With DFT-LDA, we obtain for orthorhombic W2IrNi intermetallic (#25) a density of states N(E) averaged over approximately E_F ± 0.2 eV of 0.652 states/eV per atom and a Fermi-surface average of v_F of 4.306 10⁵ m/s.

With DFT (PBEsol), we obtain for ScInN2 (Pmmn) (-3% uniaxial strain along [001]) a lowest optical phonon frequency at Γ (imaginary shown as negative) of 122.8 cm-1, an average κ_L at 300 K of 12.97 W/m·K and an average lattice thermal conductivity of the isotopically pure crystal at 300 K of 12.98 W/m·K.

With EAM (force field), we obtain for monoclinic PtAgCu2 intermetallic (#10) (remark: without LO-TO splitting) a top zone-centre optical mode of 249 cm-1.

Calculations on rhombohedral InAl3O6 (indium aluminum oxide) (#148) with DFT (PBEsol) yield a m_e* of 0.36 m_e.

Calculations on monoclinic AgCdI3 (silver cadmium iodide) (#12) with HSE06+D3(BJ) yield a volume per atom of 33.2 Å^3/atom.

Calculations on LaCoZnGa2 (I-4m2) with DFT (PBEsol) yield a density of states N(E) averaged over approximately E_F ± 0.2 eV of 0.972 states/eV per atom, a degree of spin polarisation around E_F of -27.49 %, an isotropic shear modulus μ (Hill approximation) of 32.43 GPa, a polycrystalline Young's modulus (Hill) of 87.22 GPa, a stiffness matrix element C11 of 144.8 GPa and a stiffness matrix element C12 of 61.42 GPa.

With GW (G0W0 from HSE06), we obtain for trigonal K3Ta2SbO9 (#164) a theoretical minimum direct band gap of 5.262 eV.

Calculations on Fe6Co3SiGe2 (C2/m) with r2SCAN meta-GGA yield a total magnetic moment per atom of 1.76 Bohr magnetons per atom.

With GW (G0W0 from HSE06), we obtain for rhombohedral thallium bismuth selenide (#160) a theoretical minimum direct band gap of 0.997 eV.

With DFT (PBEsol), we obtain for orthorhombic Hf2NiAl intermetallic (#25) a bulk elastic modulus of 122 GPa.

Calculations on orthorhombic In2TeS (#31) ([001] axis strained by +2.4%, remaining dimensions unchanged) with DFT (PBEsol) yield an elastic strain energy of 5.082 meV per atom and a tension-positive uniaxial stress of 2.357 GPa.

Calculations on tetragonal YPt3P (yttrium platinum phosphide) (#107) with MACE-MPA-0 (machine-learned potential) yield a formation energy per atom of -1.01 eV atom⁻¹.